Simulation summary

A magnesium-for-scandium substitution in cubic scandium mononitride (under the most favorable growth conditions for the defect) was studied in r2SCAN with HSE06 band edges, where its defect formation energy of the 0 charge state for EF at the valence band edge equals 1.19 eV and its defect formation energy of the -1 charge state for EF at the valence band edge equals 1.19 eV.

A molybdenum-for-indium substitution in bixbyite indium sesquioxide (Wyckoff 24d, x = 0.28, y = 0, z = 0.25, optimal growth conditions for forming this defect) was studied in r2SCAN with HSE06 band edges (remark: further charges may be stable), where its defect formation energy of the +3 charge state for EF at the valence band edge equals -6.62 eV and its defect formation energy of the +2 charge state for EF at the valence band edge equals -4.86 eV.